Simulation summary

DFT-r2SCAN gives InSr5Ge2 (I4/mcm, tetragonal) a principal component of the electric field gradient at the indium site of -12.7 ×10²¹ V/m², an EFG asymmetry parameter η at the In site of 0.00, a size of the In NMR quadrupolar coupling CQ of 237 MHz, a highest nuclear quadrupole resonance frequency of indium of 39.5 MHz, a principal component of the electric field gradient at the germanium site of 10.9 ×10²¹ V/m² and an EFG asymmetry parameter η at the Ge site of 0.45.
DFT-r2SCAN gives RbAg3SeS (C2/m) a principal component of the electric field gradient at the sulfur site of 2.33 ×10²¹ V/m², an EFG asymmetry parameter η at the S site of 0.58, a size of the S NMR quadrupolar coupling CQ of 3.91 MHz and a highest nuclear quadrupole resonance frequency of sulfur of 2.06 MHz.
DFT-r2SCAN predicts that InMnY3S7 (P63, hexagonal) has a principal component of the electric field gradient at the yttrium site of -5.72 ×10²¹ V/m², an EFG asymmetry parameter η at the Y site of 0.10, a principal component of the electric field gradient at the manganese site of -0.064 ×10²¹ V/m², an EFG asymmetry parameter η at the Mn site of 0.00, a size of the Mn NMR quadrupolar coupling CQ of 0.511 MHz and a highest nuclear quadrupole resonance frequency of manganese of 0.153 MHz.
r2SCAN+rVV10 predicts that C13H10N2O (P21, monoclinic) has a principal component of the electric field gradient at the oxygen site of 13.7 ×10²¹ V/m², an EFG asymmetry parameter η at the O site of 0.57, a size of the O NMR quadrupolar coupling CQ of 8.50 MHz and a highest nuclear quadrupole resonance frequency of oxygen of 2.41 MHz.
DFT-r2SCAN gives Sn4ZnAg3La2 (P-4m2, tetragonal) a principal component of the electric field gradient at the lanthanum site of 5.51 ×10²¹ V/m², an EFG asymmetry parameter η at the La site of 0.23, a size of the La NMR quadrupolar coupling CQ of 27.5 MHz, a highest nuclear quadrupole resonance frequency of lanthanum of 5.85 MHz, a principal component of the electric field gradient at the zinc site of -2.60 ×10²¹ V/m² and an EFG asymmetry parameter η at the Zn site of 0.00.
DFT-r2SCAN predicts that MnCoTlSe3 (P21/m, monoclinic) has a principal component of the electric field gradient at the thallium site of -4.90 ×10²¹ V/m², an EFG asymmetry parameter η at the Tl site of 0.48, a principal component of the electric field gradient at the cobalt site of 3.62 ×10²¹ V/m², an EFG asymmetry parameter η at the Co site of 0.69, a size of the Co NMR quadrupolar coupling CQ of 36.7 MHz and a highest nuclear quadrupole resonance frequency of cobalt of 7.47 MHz.
DFT-r2SCAN predicts that PtSc3N (Pnma, orthorhombic) has a principal component of the electric field gradient at the nitrogen site of -0.16 ×10²¹ V/m², an EFG asymmetry parameter η at the N site of 0.93, a size of the N NMR quadrupolar coupling CQ of 0.077 MHz and a highest nuclear quadrupole resonance frequency of nitrogen of 0.076 MHz.
DFT-r2SCAN gives BiPd6Ba2P (Pmmn, orthorhombic) a principal component of the electric field gradient at the barium site of 3.60 ×10²¹ V/m², an EFG asymmetry parameter η at the Ba site of 0.14, a size of the Ba NMR quadrupolar coupling CQ of 20.5 MHz, a highest nuclear quadrupole resonance frequency of barium of 10.3 MHz, a principal component of the electric field gradient at the bismuth site of 16.2 ×10²¹ V/m² and an EFG asymmetry parameter η at the Bi site of 0.84.